Computed values

1. Cu, [001], [110] shear strain component = +5.4%: r²SCAN (remark: doubtful) strain-induced change in total energy 9.567 meV/atom
2. Ga₂Se₂Te (space group I4₁md), -1.5% (110) biaxial strain: PET-MAD-S 1.6 (machine-learned potential) strain-induced change in total energy 1.993 meV/atom, mean in-plane stress σ∥ (positive = tensile) -0.751 GPa
3. Y4AuZn (space group P4/mmm): r2SCAN+D3(BJ)+SOC E_form -0.42 eV/atom
4. ordered Ba₀.₅Ca₀.₅NiSi (space group P4mm): MACE-MPA-0 (machine-learned potential) second-order elastic constant C44 22.08 GPa, νH 0.221, polycrystalline longitudinal elastic wave velocity vl 3.942 km s⁻¹, polycrystalline shear wave velocity 2.360 km s⁻¹, elastic Debye temperature θD 273.8 K
5. GdAuSTe (space group R-3m): r2SCAN+D3(BJ) density of states within about 0.2 eV of the Fermi energy 0.009 states/eV per atom, largest local spin magnetic moment μ_spin 7.019 μ_B
6. ordered YTiSi₀.₇₅Ge₀.₂₅ (space group I4mm): GGA-PBEsol E_form -0.73 eV/atom
7. AgAuMgSr (space group R3m): GGA-PBEsol (remark: without LO-TO splitting) highest optical phonon frequency at Γ 263 cm⁻¹
8. ordered K₀.₅Rb₀.₅MgBi (space group P4mm): r²SCAN highest zone-center phonon frequency of the computed cell 251.4 cm⁻¹, ΔE_mix vs. P4/nmm RbMgBi and P4/nmm KMgBi 2.415 meV/atom
9. WC (space group Fm-3m), lattice parameters set to TiC values: DFT-LDA (remark: without LO-TO splitting) highest optical phonon frequency at Γ 472 cm⁻¹
10. Al₂GaNP₂ (space group P3m1), -0.5% (0001) biaxial strain: r²SCAN (remark: without LO-TO splitting) highest optical phonon frequency at Γ 599 cm⁻¹
11. Fe₂LiSiP (space group I4mm): GGA-PBEsol softest optical mode frequency at q = 0 (negative if unstable) 221.7 cm⁻¹
12. Al₂MoTi₅C₄ (space group P-3m1): GGA-PBEsol electron-phonon resistivity at 300 K 35.1 μΩ cm
13. ordered Ba₂In₀.₅Ga₂.₅Si (space group Imm2): r²SCAN density of states within about 0.4 eV of the Fermi energy 0.484 states/eV per atom, highest zone-center phonon frequency of the computed cell 290.4 cm⁻¹
14. PbSr₂S₄ (space group P2₁/m), lattice parameters set to Sr₂GeS₄ values: HSE computed energy band gap 1.98 eV
15. ordered CoNiAs₀.₇₅P₀.₂₅ (space group I4mm): HSE computed energy band gap 0.00 eV
16. Fe6SbSi (space group P4/mmm): r²SCAN (remark: doubtful: it relaxed to a cell whose proportions differ from the given one's by over 8%; without LO-TO splitting) highest optical phonon frequency at Γ 333 cm⁻¹